compound	space group	case	method	remark	initial-state Y 3d BE shift vs. pristine bulk (one atom, 2.0 Å from defect center) [eV]	initial-state Y 3d BE shift vs. pristine bulk (one atom, 2.5 Å from defect center) [eV]	initial-state Y 3d BE shift vs. pristine bulk (one atom, 3.4 Å from defect center) [eV]	initial-state Y 3d BE shift vs. pristine bulk (one atom, 4.4 Å from defect center) [eV]	initial-state Y 3d BE shift vs. pristine bulk (one atom, 4.9 Å from defect center) [eV]
cubic Y$_{2}$O$_{3}$	Ia$\bar{3}$	Hf-H pair (Hf$_\text{Y}$–H$_\text{i}$), 0 charge state, on the 6-fold coordinated Y site (Y–O = 2.28 Å)	r²SCAN	such values missed their lab check, which had only other elements	0.12	0.03	0.06	-0.03	0.19